First-principles data

Within optB88-vdW//rev-vdW-DF2, breakdown of SiHOH already adsorbed on ruthenium (10-15) into OH* and SiH* (remark: the same calculation in rev-vdW-DF2 missed its lab check; the barrier may be far too high, as the path may not begin at the reactant's lowest pose) is found to have a forward barrier Ea,fwd, referenced to the adsorbed reactant of 0.70 eV. A substitutional silver dopant in Si (charge -1, spin 1, about C3v symmetry, nucleus: Si with 4 Si at 2.35 to 2.36 Å, 3.85 Å from the atom with the most spin, mean of 6 alike) was studied in DD-PBE0 on HSE06 geometries (remark: the ground state is unsure), where its Voronoi spin population of the atom equals 0.038 electrons. Within RPA@PBEsol//r2SCAN+rVV10, atomic Cl adsorbed on Mo(110), with half a layer of O in threefold hollows (2×1) (surface coverage 0.89 /nm²) (remark: not checked against measurements) is found to have a ΔE_ads (negative means binding) of -3.39 eV. Within r2SCAN, an In atom (bonded to 6 O at 2.10 to 2.55 Å) in amorphous InGaZnO4 of low density (5.53 g/cm³) (defect-free, quenched sample 1) (remark: such values missed their lab check, which had only other elements; a learned potential made the glass) is found to have a ¹¹⁵In nuclear quadrupole coupling constant (C_Q) of 228 MHz and an asymmetry ηQ of the quadrupole coupling tensor of 0.27. the gas-phase reaction PdMe2(PMe3)2 → PdMe2(PMe3) + PMe3 was studied in a collision-limit estimate on r2SCAN-D4//PBE0-D3(BJ) (remark: not checked against measurements), where its log10 of an upper bound on the high-pressure rate constant in s⁻¹ at 200 °C equals 4.3, its log10 of an upper bound on the high-pressure rate constant in s⁻¹ at 300 °C equals 7.0 and its log10 of an upper bound on the high-pressure rate constant in s⁻¹ at 400 °C equals 8.9. The band of the C-H stretch of CH2 bonded to C and N (the lower in wavenumber of 2 such; one mode per cell) at the reacting site after the step O-H* + Hf(NEtMe)4 → O-Hf(NEtMe)3* + HNEtMe on a-SiO2 (4.1 OH/nm²) (1.5 nm² supercell) was studied in rev-vdW-DF2 (remark: not checked against measurements; one small patch, and a learned potential made the glass; the product may have lower forms), where its surface-normal component of the infrared intensity per cell equals 15 km/mol. Within RPBE on r2SCAN+rVV10 geometries, a (001) slab of HfO2 in the polar orthorhombic Pca2_1 phase between the VO2 faces of shorted SrVO3(001) electrodes (8 cation planes thick, cubic perovskite SrVO3 strained to fit the film, abrupt single-domain model, polarization counted from cubic fluorite) (remark: the same calculation in HSE06 missed its lab check; the electrode is strained by up to 7.2%; an electrode reconstructed; sensitive to spin) is found to have an n-type SBH (polarization away from the interface) of 2.32 eV, an electron injection barrier at the electrode to which the polarization points of 2.90 eV, a hole barrier height for polarization directed away from the interface of 2.28 eV and a hole injection barrier at the electrode to which the polarization points of 1.70 eV. oxygen-deficient Sc-doped rutile TiO2 (2 Ti-site Sc and 1 O vacancy in 8 f.u.) (minimum-energy arrangement among those tried, cell and ions relaxed to zero stress, Imm2) was studied in PBEsol (remark: not checked against measurements), where its lowest zone-center optical phonon frequency of the 23-atom cell without LO-TO splitting equals 110 cm^-1 and its frequency of the hardest optical Γ mode in the 23-atom cell with no LO-TO correction equals 815 cm^-1. a single interstitial Re atom in a-Ti37Al27C36 (relaxation started from the biggest holes in the network, averaged over sites) was studied in RPBE on r2SCAN geometries (remark: not checked against measurements; a learned potential made the glass), where its incorporation energy with respect to bulk Re equals 0.10 eV. Within r2SCAN+rVV10, wz-Al0.83Sc0.17N with a cation-site Ga concentration of 33.3% (zero pressure, one Al24Ga16Sc8N48 SQS) is found to have an average AIM (Bader) charge of Al of 2.50 e, an average AIM (Bader) charge of Ga of 1.65 e, an average AIM (Bader) charge of Sc of 1.89 e and an average AIM (Bader) charge of N of -2.11 e. The reaction O-H* + Hf(OtBu)4 → O-Hf(OtBu)3* + tBuOH (Hf(OtBu)4 = tetrakis(tert-butoxo)hafnium) at a full inhibitor layer of acetic acid (bound by AcOH + OH* → C2H3O2* + H2O; 6.7 per nm²), less one molecule per cell, on amorphous HfO2 surface with an OH density of 6.7 nm⁻² (1.19 nm² supercell, gas pressure 10 Pa) was studied in transition-state theory on rev-vdW-DF2//r2SCAN+rVV10 (remark: not checked against measurements; a higher saddle may lie on the way; a surface atom is drawn up, over an unknown barrier; an unconfirmed saddle; one patch of a glass that a learned potential made; with estimated vibrations), where its log10 of the back-reaction rate constant in s⁻¹ at 250 °C equals 10.2 and its log10 of the probability of reaction per gas-surface collision at 250 °C equals -14.4. the isolated neutral Ca–Sn diatomic system (lowest-energy electronic solution found, vs. two non-interacting atoms) was studied in scalar-relativistic MP2 (remark: not checked against measurements), where its pair interaction energy at an interatomic distance of 0.7 Å equals 594.7 eV, its pair interaction energy at an interatomic distance of 0.8 Å equals 367.1 eV, its pair interaction energy at an interatomic distance of 0.9 Å equals 239.2 eV, its pair interaction energy at an interatomic distance of 1 Å equals 161.5 eV, its pair interaction energy at an interatomic distance of 1.1 Å equals 111.1 eV and its pair interaction energy at an interatomic distance of 1.2 Å equals 76.38 eV. Within DD-r2SCAN, Au on Al's site in wurtzite AlN (P63mc) (in its lowest form at each charge) (remark: not checked against measurements) is found to have a V_rel (q = 0) of 9.1 Å^3, a strain derivative of the formation energy in charge state 0 under tensile biaxial strain in the (001) plane of -204 meV/%, a strain derivative of the defect formation energy for uniaxial stress along [100] (tensile strain positive), charge state 0, minimum over defect orientations of -123 meV/% and a maximum ∂E_form/∂ε over orientations, uniaxial tension along [100] with lateral relaxation, charge state 0 of -47 meV/%. Hf(OMe)4 adsorbed on Si0.5Ge0.5(100)-(2×1), with one H on each dimer atom (molecular adsorbate, areal density 0.82 nm⁻²) was studied in r2SCAN+rVV10 (remark: one random arrangement of the alloy; at best metastable, as a reacted form is lower in r2SCAN+rVV10), where its slab deformation energy equals 0.02 eV, its energy cost of distorting the adsorbate from its free geometry to its adsorbed geometry equals 0.12 eV, its ΔE_int of the deformed adsorbate and slab equals -0.68 eV and its E_ads,nl (nonlocal dispersion part of the adsorption energy) equals -0.45 eV. Within PBE0-D3(BJ)//ωB97X-D3(BJ), the MoCl(OH) + Cl⁺ + 2e⁻ channel in the electron ionization of gas-phase MoCl2(OH) (remark: not checked against measurements) is found to have an Eth (thermochemical, 0 K) of 17.13 eV. Within ωB97M-V//r2SCAN+rVV10, the etch step *OH + *OH → *O + H2O(g) (H2O forming from OH and a neighbouring OH; once the site has reacted with 2 HBr) on clean (-111)-oriented slab of monoclinic ZrO2 (surface unit cell of 1.33 nm²) (remark: not checked against measurements; a higher saddle may lie on the way; the initial surface may have a lower form; the saddle covers only a later part of the step) is found to have an E_act of 1.30 eV. Within transition-state theory on optB88-vdW//r2SCAN+rVV10, the reaction Ru(dmbd)(CO)2* + H2 → Ru(dmbd)(CO)2(H2) (which leaves the surface) on OH-terminated amorphous Al2O3 (7.2 groups/nm²) bearing Ru(dmbd)(CO)2* formed from Ru(dmbd)(CO)3 by CO elimination (1.11 nm² supercell, gas pressure 10 Pa) (remark: not checked against measurements; one patch of a glass that a learned potential made; the slab has a lower form) is found to have an Arrhenius parameter Ea for the rate constant from the adsorbed state at 250 °C of 0.74 eV, a log10(k/s⁻¹) from the adsorbed state at 250 °C of 4.7, a log10 of the back-reaction rate constant in s⁻¹ at 250 °C of 10.0, an Arrhenius-form activation energy for release of the gaseous product from the surface at 250 °C of 0.79 eV, a log10 of the rate coefficient for desorption of the gaseous product in s⁻¹ at 250 °C of 10.5 and a log10 of the probability of reaction per gas-surface collision at 250 °C of -7.5. Within r2SCAN+rVV10, Ru_5/ZnO(10-10) (wurtzite, bare surface) (most stable configuration found, no reaction with the surface) (remark: this method missed its lab check; rests on an intact structure that is metastable against reacting with the surface) is found to have an Eb = [n E_adatom/slab − E_cluster/slab − (n − 1) E_slab]/n of 1.81 eV, an energy cost of splitting off one atom as an isolated adatom of 2.59 eV and a fragmentation energy into adsorbed clusters of 3 and 2 atoms of 2.46 eV. an 8-layer stack of BN in Ab Bc Ca Ab Bc Ca Ab Bc stacking (sites labeled bottom to top, uppercase for anions and lowercase for cations) was studied in optB86b-vdW (remark: not checked against measurements), where its distance between neighboring atomic planes at the interface of layers 1 and 2 from the bottom equals 3.258 Å, its distance between neighboring atomic planes at the interface of layers 2 and 3 from the bottom equals 3.249 Å, its distance between neighboring atomic planes at the interface of layers 3 and 4 from the bottom equals 3.248 Å, its distance between neighboring atomic planes at the interface of layers 4 and 5 from the bottom equals 3.248 Å, its distance between neighboring atomic planes at the interface of layers 5 and 6 from the bottom equals 3.248 Å and its distance between neighboring atomic planes at the interface of layers 6 and 7 from the bottom equals 3.249 Å. outward hopping of O atoms at the Al3Sc(111) surface with Al/Sc termination (1.1 O nm⁻², initial state: lowest-energy site 2.15–4.3 Å deep, final state: lowest-energy site ≤ 2.15 Å deep) was studied in r2SCAN+rVV10 on rescaled rev-vdW-DF2 geometries (remark: not checked against measurements), where its ZPE-uncorrected overall barrier equals 0.15 eV. Within HSE06, the N_O-H complex near the amorphous Al2O3/bixbyite In2O3(001) interface (in bixbyite In2O3, 7.2 Å from interface 1) (remark: one site in one model; not checked against measurements) is found to have a passivation energy E_pass relative to H2 molecules at EF = E_VBM + Eg/2 of bixbyite In2O3 (< 0 if exothermic) of -1.47 eV. Within r2SCAN+rVV10, one Ti atom on defect-free freestanding single-layer 1H-WSe2 (at the saddle point for penetration through the sheet) (remark: the highest hop lies on one face, not in the crossing) is found to have an out-of-plane distance from the centre plane of the sheet of 2.36 Å, a q_Bader(Ti) of 1.27 e, a site-projected moment of Ti (Hirshfeld scheme) of 1.17 μB, a M_tot of 2 μB, a shortest Ti–Se interatomic distance of 2.26 Å and a shortest Ti–W interatomic distance of 2.62 Å. Within detailed balance with unit sticking on r2SCAN+rVV10//rev-vdW-DF2, the adsorbed TaF4 species on the N-terminated (10-11) facet of ε-phase TaN (remark: the same calculation in rev-vdW-DF2 missed its lab check on binding energies) is found to have a log₁₀ of the desorption rate coefficient in s⁻¹ at 200 °C of -32.7, a log₁₀ of the desorption rate coefficient in s⁻¹ at 300 °C of -23.8 and a log₁₀ of the desorption rate coefficient in s⁻¹ at 400 °C of -17.6. Within rev-vdW-DF2, solid Al2(C6H12NO)2(Me)4 (C6H12NO has SMILES CC([O-])=NC(C)(C)C) (molecular crystal, space group C2) is found to have a crystal density of 1.101 g/cm³, a unique-axis lattice constant of 9.934 Å and a wavenumber of the softest optical mode at Γ of 47 cm^-1. One N2 molecule in amorphous phase of Si3N4 (at the minimum-energy site of one simulation cell, centre 2.16 Å from the closest atom of the guest-free glass, closest contact N···N = 2.33 Å) was studied in r2SCAN+rVV10 (remark: not checked against measurements; a learned potential made the glass; for the intact gas, which may also react with the glass), where its E_sol (vs. free gas, < 0 if bound) equals 2.42 eV and its vibrational zero-point contribution to the solution energy E_sol equals 0.08 eV. GaAs (F-43m) with Cd replacing 3.7% of the Ga atoms (8.1×10²⁰ cm⁻³) (neutral dopants in a periodic supercell, undoped r2SCAN lattice parameters, without SOC) was studied in r2SCAN (remark: not checked against measurements), where its Fermi level depth below the valence band maximum (undoped host, rigid-band approximation, same hole concentration) equals 0.251 eV and its rigid-band density of states at the Fermi level of the undoped host at the same hole concentration equals 5.1e+21 per eV per cm³. Within B2GP-PLYP-D3(BJ)//ωB97X-D3(BJ), gaseous Ru(PMe3)⁻ (doublet, anion of: (trimethylphosphine)ruthenium) is found to have a change in electronic energy from doublet to quartet of 0.23 eV. Within r2SCAN+rVV10, wz-Al0.83Sc0.17N with a cation-site In concentration of 12.5% (zero pressure, one Al34Sc8In6N48 SQS) is found to have a basal-plane static dielectric constant at fixed strain of 9.07 and an ε33^S (static) of 11.23. An In atom (bonded to 6 O; 3.84 Å from the defect) at an O vacancy holding one H (charge -1; as H on metal; the missing O was bonded to 2 In and 2 Zn; nearest metals Zn at 1.5 Å, Zn at 2.1 Å, In at 2.5 Å, In at 2.5 Å and In at 2.9 Å) in amorphous In-Ga-Zn oxide (In:Ga:Zn = 2:1:1) was studied in HSE06 on r2SCAN geometries (remark: such values missed their lab check, which had only other elements; a learned potential made the glass; it may ionize in a larger cell; metals trap two of the electrons, and in HSE06 such forms are almost never as stable as charge +1; includes a lasting rearrangement of the glass), where its ¹¹⁵In nuclear quadrupole coupling constant (C_Q) equals 279 MHz. dissociation of adsorbed SiF3N(CH3)2 into adsorbed SiF2N(CH3)2 and an adsorbed F atom on Si-terminated PtSi(011) (axes b < a < c) was studied in optB88-vdW//rev-vdW-DF2 (remark: not checked against measurements), where its surface reaction energy ΔE, each adsorbate in its own cell equals -1.11 eV. One H2 molecule in borosilicate glass (BSG) with 4 B atoms per 15 Si atoms (Si30B8O72 cell) was studied in r2SCAN on r2SCAN+rVV10 geometries (remark: not checked against measurements; the glass is a bond-switching model; in some cells one of the path's saddles is unconfirmed, so the barrier may be too low), where its median of ETS − E_gas for permeation over 5 cells (TS: highest point of the easiest path through the glass, gas: free-gas reference state) equals 0.43 eV and its median Ea for diffusion (highest transition state on the easiest route through the glass vs. the most stable site, n = 5 cells) equals 0.48 eV. Within transition-state theory on optB88-vdW//r2SCAN+rVV10, the reaction BuSH → SH* + C4H9* (BuSH = butanethiol) on bare Cu(100) slab (1.01 nm² supercell, gas pressure 10 Pa) (remark: r2SCAN+rVV10 missed its lab check on sticking probabilities; with estimated vibrations) is found to have a log10(k/s⁻¹) from the adsorbed state at 250 °C of 4.0.